Computed values

## a free-standing (-111) film of 6 cation layers cut from monoclinic (P21/c) ZrO2, with 2 H2O taken up on each face, doped with 1 La for Zr and 1 interstitial H per 44 Å² cell, dopants in the second cation layer
r²SCAN on r²SCAN+rVV10 geometries results
remark: the same calculation in r2SCAN+rVV10 missed its lab check
La segregation energy with respect to the middle of the slab (negative values favour segregation): -0.116 eV per La

## isolated slab with 6 metal-atom layers built from bulk P42/nmc HfO<sub>2</sub> in the (101) orientation, indexed on a 3.6 × 3.6 × 5.2 Å cell, with 2 H2O taken up on each face, doped with 1 La for Hf and 1 interstitial H per 45 Å² cell, dopants in the second cation layer at the face with the lower vacuum level before doping
r²SCAN+rVV10 results
remark: this method missed its lab check; the doped film is only metastable
La segregation energy with respect to the middle of the slab (negative values favour segregation): -0.191 eV per La

## free-standing (101)-oriented anatase TiO<sub>2</sub> film (I41/amd, 6 cation layers thick), 2×1 cell, bare, 1 La on Ti sites and 1 F on O sites per 39 Å² cell, dopants in the second cation layer
PBEsol on r²SCAN+rVV10 geometries results
remark: the same calculation in r2SCAN+rVV10 missed its lab check
La segregation energy with respect to the middle of the slab (negative values favour segregation): -0.186 eV per La

## a free-standing (111) film of 6 cation layers cut from polar orthorhombic (Pca21) Hf0.5Zr0.5O2, polar axis c, Hf and Zr in alternate planes, with 1 × (OH⁻ added on the positive face and H⁺ added on the negative face), doped with 1 La for Hf and 1 interstitial H per 45 Å² cell, dopants in the outermost cation layer at the polarization's negative face
LDA on r²SCAN+rVV10 geometries results
remark: the same calculation in r2SCAN+rVV10 missed its lab check
La segregation energy with respect to the middle of the slab (negative values favour segregation): -2.139 eV per La